Formula  Case  Theory  Remark  Result
lone Co adatom on the W-alloyed Ta(110) surface, with W in 25% of top-layer sites  -  r²SCAN+rVV10  functionals disagree on its spin; the added element's arrangement is assumed  shortest distance to an W atom at the most stable adsorption site 2.41 Å; adatom z coordinate at its ground-state site, with the clean surface's topmost atom at z = 0 1.66 Å; Bader charge at the lowest-energy site -0.49 e; adatom local spin magnetic moment, magnitude, by Hirshfeld analysis at the energetically most favourable site 1.76 μB
SiH2Cl adsorbed on Si-terminated CoSi2(111) precovered with 9.0 Cl per nm²  1.12 nm² cell  RPBE//rev-vdW-DF2  the same calculation in rev-vdW-DF2 missed its lab check on clean surfaces; may include a further rebuilding of the surface  formation energy (gas-phase references: SiH4, HCl, H2) 1.37 eV; change in adsorption energy relative to the clean surface (positive = weaker binding) 2.46 eV
Mg on Hf's site in a stack of amorphous HfO2 between Ru(0001) electrodes  2.9 Å from the electrode's outer plane at interface 1, at a site bonded to 5 O + 3 Ru, 10.5×10¹³ per cm²  r²SCAN  one site in one model  electron transfer to the electrode from the defect (QTAIM/Bader), number of electrons -0.76; distance from the Mg atom to its nearest bonded neighbour, O 2.010 Å; magnesium Bader charge 1.76 e
F_ad on free-standing ML 2H-WS2 at 4% tensile biaxial strain  -  r²SCAN+rVV10  -  thermodynamically stable charge state with the Fermi level at mid-gap 0.00 e